With r2SCAN+rVV10, we obtain for the reaction tBuCOOH → O2CtBu* + H* (by O-H scission, opening one of the surface's Si-N bonds; tBuCOOH = pivalic acid) on amorphous Si₃N₄ with 4.3×10¹⁴ cm⁻² NH₂ and 4.3×10¹⁴ cm⁻² NH (1.16 nm² periodic slab model) (remark: not checked against measurements; its edge-sharing tetrahedra may be unusually reactive; one patch of a glass that a learned potential made; the slab has a lower form) a reaction energy from the separated reactants to the adsorbed products of -1.42 eV. Calculations on the gas-phase reaction InMe2(NiPr2) → InMe2(NHiPr) + propene with transition-state theory on ωB97M-V//PBE0-D3(BJ) (remark: not checked against measurements) yield a log10 k∞ (s⁻¹) at 200 °C of -16.8, a log10 k∞ (s⁻¹) at 300 °C of -11.5 and a log10 k∞ (s⁻¹) at 400 °C of -7.7. With r2SCAN + Boltzmann transport with a constant mean free path, we obtain for Pd₁₆S₇ (I-43m, cubic) (cell and coordinates from the r²SCAN meta-GGA) (remark: not checked against measurements) a transverse orbital magnetoresistance ratio averaged over three axes for field times mean free path of 100 T nm of 2.8 %, a transverse orbital magnetoresistance ratio averaged over three axes for field times mean free path of 1000 T nm of 65 %, an orbital LMR at B × MFP = 100 T nm (mean of three axes) of 1.8 % and an orbital LMR at B × MFP = 1000 T nm (mean of three axes) of 29 %. Calculations on F on O's site in amorphous Ga-Zn oxide (Ga:Zn = 5:1) (at an O site originally bonded to Ga at 1.80 Å, Ga at 1.83 Å, Zn at 2.03 Å) with HSE06 (remark: a learned potential made the glass; not checked against measurements; one site in one model; the ion has left its site, so it's more like an interstitial near a neutral vacancy) yield an E_CBM - E(1+/1-) of -0.05 eV. With r2SCAN+rVV10, we obtain for a surface Ni atom (bonded to H, 6 Al and 4 Ni, and to Al of the adsorbate; level with the adsorbate-free surface's top heavy atom) beside intact adsorbed AlHMe2 on bare NiAl(110) (coverage 1.08 per nm²) (remark: partly dissociated, with a bond stretched by over 18%) a Ni-H bond distance of 1.52 Å, a min. Ni-Al bond distance of 2.50 Å, a longest Ni–Al bond length of 2.53 Å, a smallest bonded Ni–Ni distance of 2.81 Å, a Ni-Ni bond length (max) of 2.92 Å and a bond length between surface Ni and adsorbate Al of 2.52 Å. Calculations on the gas-phase reaction Sn(OtBu)4 + HF → SnF(OtBu)3 + tBuOH with ωB97M(2)//PBE0-D3(BJ) (remark: not checked against measurements) yield a heat of reaction at 298 K (ΔH, negative if exothermic) of -22.0 kJ mol⁻¹. With HSE06-D3(BJ)//r2SCAN+rVV10, we obtain for the reaction GeH4 → GeH3* + H* (with the H going to the surface's O) on amorphous HfO₂ surface with an OH density of 6.7 nm⁻² (1.19 nm² periodic slab model) (remark: r2SCAN+rVV10 missed its lab check on barriers; one patch of a glass that a learned potential made; other bonds change too) an activation barrier relative to the adsorbed state of 0.92 eV and an ETS relative to the separated reactants of 0.40 eV. With r2SCAN, we obtain for Pca2₁ ZrO₂ ((111) film, 0% biaxial strain, single domain, axis 1 = long axis, axis 3 ∥ P (fluorite reference)) (remark: not checked against measurements) an e33 of -1.49 C/m², an e31 of -1.94 C/m², an e32 of -1.91 C/m², an e15 of -0.31 C/m² and an e24 of 0.74 C/m². With DD-RSH-CAM, we obtain for a W dopant on an Y site in YAl₃N₄ (Cm, monoclinic) (alloy with ordered site occupancies) a PL band width W(300 K) for electron capture by the +3 state of 0.66 eV. Calculations on the gas-phase reaction InCl2(NHEt) → InCl2 + NHEt with PBE0-D3(BJ) yield a d(In-N) to the leaving ligand in the reactant of 1.999 Å, a total Wiberg-Mayer bond order to the leaving ligand of 0.95, a relaxed force constant of the cleaved bond, before cleavage of 253 N/m, an atoms-in-molecules (AIM) charge on the leaving ligand in the reactant of -0.44 e and a vertical electronic dissociation energy (unrelaxed fragments) of 265 kJ mol⁻¹. Calculations on the gas-phase ion-pair formation e⁻ + Rh(EtCp)(C2H4) → Rh(EtCp)⁻ + C2H4⁺ + e⁻ with PBE0-D3(BJ)//ωB97X-D3(BJ) (remark: not checked against measurements) yield a minimum energy thermochemically required for the reaction at 0 K of 11.53 eV. With DD-PBE0 on r2SCAN+rVV10 geometries, we obtain for a SrTiO₃–LaAlO₃ perovskite superlattice with (110) orientation (3 and 1 cation planes in turn, stress-free, space group Pmma) (remark: not checked against measurements) a theoretical bandgap of 3.68 eV. With HSE06+rVV10 on r2SCAN+rVV10 geometries, we obtain for one Cr atom on free-standing monolayer 1T-HfSe2 with one Se vacancy in the upper face (remark: not checked against measurements; may not be converged; assumes that the spin changes freely) an energy barrier for penetration through the sheet from above, measured from the landing site of 1.50 eV and an out-of-plane diffusion barrier across the sheet from the bottom side, from the landing site of 0.65 eV. With r2SCAN+rVV10, we obtain for the reaction [C2H3O2]* + Hf(NO3)4 → NO3* + [C2H3O2]Hf(NO3)3* at a full inhibitor layer of acetic acid (bound by AcOH → C2H3O2* + ½ H2; 7.6 per nm²) on bare Ru(0001) (1.57 nm² cell) (remark: an inhibitor lifts off the surface, over an unknown barrier; an unconfirmed saddle) a reacting Hf-O distance at the transition state, shortest of 3 of 1.96 Å, a TS Hf–O distance (reacting, longest of 3) of 4.94 Å and a r‡(O–Ru) for the reacting atoms of 2.16 Å. With r2SCAN ΔSCF, we obtain for the C-C pair (C_S–C_S) in molybdenite (molybdenum disulphide) (P6₃/mmc, hexagonal) (2H polytype, at the measured lattice, charge -2, atom: C with 1 C at 1.66 Å and 3 Mo at 2.03 Å, part of the defect) (remark: such values missed their lab check) a ΔEB(C 1s) relative to C_S (q = -2) of 0.69 eV, an initial-state contribution to the C 1s core-level shift relative to substitutional C on the S site in charge state -2 of 0.33 eV and a final-state contribution to the C 1s core-level shift relative to C on the S site in charge state -2 of 0.36 eV. Calculations on the gas-phase reaction Al(CH3CH(CH3)O)(N(CH3)2)2 → Al(N(CH3)2)2 + CH3CH(CH3)O with ωB97M-V//PBE0-D3(BJ) in PySCF (remark: not checked against measurements) yield a ΔH_rxn at 298 K of 494.5 kJ mol⁻¹.